{"formula": "monoclinic PtBe15Se16", "sg": "No. 12", "xc": "r²SCANh", "theoretical density [g/cm³]": 4.77}
{"formula": "monoclinic In2RbCsS4", "sg": "No. 15", "xc": "r²SCAN", "volume per atom [Å^3/atom]": 31}
{"formula": "monoclinic WVCa2O6", "sg": "No. 14", "xc": "r²SCAN+U", "maximum magnetic moment on an individual atom [μ_B]": 1.99, "Js [T]": 0.00, "energetic preference for ferromagnetism over the lowest-lying alternative ordering [meV per magnetic atom]": -28}
{"formula": "Y2HfO5", "sg": "C2/c", "xc": "HSE06", "volume per atom [Å^3/atom]": 14}
{"formula": "ScInSe2", "sg": "R-3m", "xc": "r²SCAN+rVV10", "E_form [eV/atom]": -1.4}
{"formula": "tetragonal Cd8Hg22GdLiS32", "sg": "No. 111", "xc": "r²SCAN", "B0 [GPa]": 56}
{"formula": "Mg11Ga18S36", "sg": "P1", "xc": "HSE06", "volume per atom [Å^3/atom]": 24}
{"formula": "hexagonal Al2TmGe2(10-11) surface", "sg": "No. 194", "xc": "r²SCAN", "specific surface energy [J m⁻²]": 0.9}
{"formula": "Mg11V10O21", "sg": "Cm", "xc": "r²SCAN", "theoretical density [g/cm³]": 4.60, "energy relative to competing phases [meV per atom]": 27, "cohesive energy of the solid [eV/atom]": 5.59}
{"formula": "triclinic Rb4Nb4SbO24B7(100) surface", "sg": "No. 1", "xc": "r²SCAN", "specific surface energy [J m⁻²]": 0.3}
{"formula": "tetragonal Bi2Nb2Ta7", "sg": "No. 139", "xc": "r²SCAN", "B0 [GPa]": 76}
{"formula": "trigonal Al18Au18PtS35", "sg": "No. 156", "xc": "B3LYP", "volume per atom [Å^3/atom]": 20}
{"formula": "orthorhombic strontium calcium orthosilicate", "sg": "No. 62", "xc": "HSE06", "net magnetization [μB/atom]": 0.0}
{"formula": "rhombohedral LaAlB2O6", "sg": "No. 148", "xc": "HSE06", "calculated smallest direct band-gap energy Eg,dir [eV]": 7.15}
{"formula": "orthorhombic Pd3La2Ge5", "sg": "No. 72", "xc": "r²SCAN", "net magnetization [μB/atom]": 0.0}
{"formula": "Mn4Al7", "sg": "I4/mmm", "xc": "r²SCAN", "net magnetization [μB/atom]": 0.0}
{"formula": "trigonal Sn4HfMg3I18(2-1-16) surface", "sg": "No. 143", "xc": "r²SCAN", "specific surface energy [J m⁻²]": 0.1}
{"formula": "La2Os", "sg": "Pnma", "xc": "r²SCAN", "B0 [GPa]": 58}
{"formula": "HfSiS4", "sg": "C2/m", "case": "(001) surface", "xc": "r²SCAN", "specific surface energy [J m⁻²]": 0.0}
{"formula": "monoclinic MoYN3", "sg": "No. 15", "xc": "HSE06", "calculated smallest direct band-gap energy Eg,dir [eV]": 3.20, "calculated SOC-corrected band gap [eV]": 2.97}
{"formula": "monoclinic silver nickel oxide", "sg": "No. 12", "xc": "r²SCAN", "theoretical density [g/cm³]": 7.27, "energy relative to competing phases [meV per atom]": -45, "cohesive energy of the solid [eV/atom]": 4.11, "total density of states (TDOS) at EF [per eV per atom]": 0.20}
{"formula": "orthorhombic Nb4La3C7", "sg": "No. 71", "xc": "r²SCAN", "volume per atom [Å^3/atom]": 16}
{"formula": "tetragonal CuPt2Co", "sg": "No. 123", "xc": "r²SCAN", "shear modulus of elasticity [GPa]": 91, "Young's modulus [GPa]": 239}
{"formula": "cubic perovskite NbSrO3", "sg": "No. 221", "case": "temperature: 1600", "xc": "PET-MAD corrected by r²SCAN, by classical dynamics at 300 K", "αL(300 K) from MD with a DFT-corrected MLIP [10⁻⁶/K]": 10.4}